Calculated properties

## bare Si(100)-p(2x2) slab with buckled dimers compared with an amorphous SiO$_{2}$ slab terminated by 4.1 OH per nm², initial uptake of BCl3 with no inhibitor, precursor supplied at 10 Pa
transition-state theory on r²SCAN+rVV10 (no better than guessing on published processes) results
remark: this method missed its lab check on sticking probabilities; first steps on ideal surfaces, not a film's selectivity; one patch of a glass that a learned potential made; the slab has a lower form; this approach missed its lab check on selectivity; uptake on bare Si may be too high
log10 uptake rate ratio (bare Si to SiO$_{2}$) at 400 °C: 0.4